Calculated properties

According to PBE-D3(BJ), SiO2 with ATO topology at 313 K and 3.4 bar has an energy relative to quartz of 8.5 kJ/mol per T.